First-principles data

Within LC-ωPBE, a near-interface N dangling bond back-bonded to three Ga for Si3N4 on polar GaN faces (0.9 Å into the GaN from interface 2, the N face, (000-1), of GaN against Si3N4, total charge 0, reaction: N• + H2 → N-H + H) (remark: one path at one site in one model; the released atom ends up bonded, not free; the start is hardly a minimum; not checked against measurements) is found to have an ETS − EIS of 0.09 eV and a reaction energy of -1.13 eV.
Within rev-vdW-DF2, NH2* + O* → NH* + OH* on Co(0001) (remark: this method missed its lab check) is found to have an activation energy Ea (reference: reactants adsorbed separately) of 0.82 eV.
Within RPBE//r2SCAN+rVV10, the etch step *WO2 + *O → WO3(g) (the W is an adatom, and takes O from the terrace) on W(110) with 0.9 O/nm² on the terrace (1.13 nm² surface cell) (remark: not checked against measurements) is found to have an energy of reaction with the products at infinite separation of 5.28 eV, an energy of reaction to the adsorbed products, desorption energy not included of 1.06 eV, an E_des(product) of 4.22 eV, an energy of reaction forming the adsorbed product, lowest-energy structure found of 0.48 eV and an E_des of the product from its lowest-energy adsorbed state found of 4.79 eV.
Within r2SCAN+rVV10, an N atom (bonded to 3 Ru of the surface) of adsorbed atomic N on O(2×2)/Ru(0001) surface with hcp-site O at 1/4 ML coverage (θ = 0.99 nm⁻²) is found to have a shortest N–Ru_surf bond distance of 1.87 angstrom, a longest N–Ru bond length to the surface of 1.94 angstrom and a height above the topmost non-hydrogen atom of the adsorbate-free surface of 0.0 angstrom.
Within r2SCAN, the point defect In_Si in silicon (Si) (remark: may be far off, from a poor partition) is found to have a Bader charge of the In atom in charge state 0 of 0.26 e and a Bader charge of the In atom in charge state -1 of 0.22 e.
Within ωB97M-V//ωB97X-D3(BJ), the gas-phase dissociation H2NCH2CH2NH2⁺ → NH2CH2CH2NH⁺ (rearranged) + H (parent molecule: ethylenediamine) (remark: not checked against measurements) is found to have a ΔE_diss(0 K) of 1.16 eV.
Within PBE0-D3(BJ)//ωB97X-D3(BJ), gaseous HO2 (name: hydroperoxyl radical) (remark: not checked against measurements) is found to have a vertical ionization energy of 11.48 eV, a vertical electron affinity EA_v of 0.28 eV and an anion vertical detachment energy of 1.19 eV.
Within a collision-limit estimate on ωB97M(2)//PBE0-D3(BJ), the gas-phase reaction GaMe2(OSiMe3) → GaMe2 + OSiMe3 (remark: not checked against measurements) is found to have an upper-bound log10 k(p→∞) at 200 °C, with k in s⁻¹ of -34.2, an upper-bound log10 k(p→∞) at 300 °C, with k in s⁻¹ of -24.9 and an upper-bound log10 k(p→∞) at 400 °C, with k in s⁻¹ of -18.4.
Within ωB97M-V/SMD//B3LYP-D4 with no outer waters, [HfCl2(OH)4]2− in water (octahedrally coordinated, singlet spin state) is found to have a net atomic charge of hafnium from intrinsic atomic orbitals of 1.50 e, an average intrinsic atomic orbital (IAO) charge per Cl ligand of -0.66 e, an average IAO charge per hydroxide ligand of -0.55 e and a max q_IAO(H) of 0.383 e.
a-HfO2 (initially 6.7 OH/nm²) with 6.7 OH/nm² replaced by Br (1.20 nm² surface cell) was studied in r2SCAN+rVV10 (remark: a rebuilt layer, which a real surface needn't reach; one patch of a glass that a learned potential made), where its shift of the vacuum level from the unmodified surface, relative to the potential deep in the slab equals 2.09 eV.
C on Si's site next to interstitial Cu in α-quartz SiO2 (space group P3221) (charge 0, spin 1/2, about C2 symmetry, nucleus: Cu with 2 O at 1.78 Å and 1 C at 1.91 Å, part of the defect and with the most spin) was studied in DD-PBE0 on HSE06 geometries, where its site spin magnetisation (Voronoi-cell integration) equals 0.729 electrons.
The reaction Ti-O + H2 → Ti-H + H-O of one molecule with one Ti-O bond in TiO2 in non-crystalline form (at the top of the reaction barrier for one typical 1.92 Å bond, first shell of the attacked Ti: 6 O, of the leaving O: 3 Ti at 102° and 160° to the bond) was studied in r2SCAN+rVV10 (remark: a learned potential made the glass; reducing the cations instead may be far more favourable; the attacked bond doesn't fully break), where its Bader charge on the attacked Ti atom equals 2.22 e, its AIM charge on the departing oxygen atom equals -1.24 e, its q_Bader(attacking H of the molecule) equals -0.34 e and its net atomic charge of the transferred H from Bader analysis equals 0.50 e.